With DFT (r2SCAN), we obtain for an In atom (bonded to 6 O; 3.58 Å from the defect) at interstitial H (charge +1; as a hydroxyl; nearest metals Zn at 2.4 Å, In at 2.6 Å, Ga at 2.6 Å, In at 2.8 Å and In at 2.9 Å) in amorphous InGaZnO4 generated with a cooling rate of 270 K/ps (remark: not checked against measurements; a learned potential made the glass; without the cell's charged background, about 0.2 eV higher per unit of positive charge; with the core hole its sign may differ) an In 1s binding energy shift in the initial-state approximation, relative to the In mean in the pristine film of -0.12 eV and an initial-state ΔBE(In 1s) vs. the same atom without the defect of 0.03 eV.
Calculations on α-PbO2-type TiO2 with 2 Nd substituted for Ti and 1 O vacancy per 16 formula units (lowest arrangement found, stress-free, space group P1) with r²SCAN+rVV10 (remark: not checked against measurements; the α-PbO2-type cell is partly reconstructed; the α-PbO2-type cell's phonons weren't tested) yield a shortest lattice parameter of 4.715 Å, a length of the intermediate cell axis of 5.029 Å, a length of the longest cell axis of 5.445 Å, a V/Z of 32.23 Å3 and a maximum displacement from an ideal lattice site of 1.87 Å.